{"formula": "amorphous In-Ga-Zn-O (In:Ga:Zn = 2:2:1)", "case": "Zn atom (neighbours O at 1.91, 1.93, 1.98 and 2.08 Å; nearest metal Zn at 2.87 Å), quenched sample no. 1, free of defects", "xc": "r²SCAN ΔSCF", "remark": "not checked against measurements; a learned potential made the glass", "core-level Zn 2p binding-energy shift (relative to its element's mean in the defect-free film) [eV]": 0.20}
{"formula": "gaseous TiCl2(NMe2)⁻", "case": "triplet, anion of: dichloro(dimethylamido)titanium", "xc": "ωB97X-D3(BJ)", "Hirshfeld charge on the Ti atom [e]": 0.17, "Hirshfeld charge on each Cl atom [e]": -0.41, "Hirshfeld charge on the dimethylamido ligand [e]": -0.34, "Hirshfeld spin population on the Ti atom": 1.86, "Hirshfeld spin population on each Cl atom": 0.05, "Hirshfeld spin population on the dimethylamido ligand": 0.03}
{"formula": "Ir(111) with adsorbed CCF2", "xc": "RPBE//rev-vdW-DF2", "remark": "the same calculation in rev-vdW-DF2 missed its lab check", "formation energy (against CH4(g), HF(g) and H2(g)) [eV]": 4.00}
{"formula": "SiCl3OC(CH3)(CHC(CH3)(O))* → acac* + SiCl3* on the Si-terminated PtSi(011) surface (b < a < c)", "case": "acac: acetylacetonate", "xc": "RPBE//rev-vdW-DF2", "remark": "a lower, chelated state may have been missed; only an estimate, as no saddle converged", "activation barrier from the adsorbed reactant [eV]": 1.46}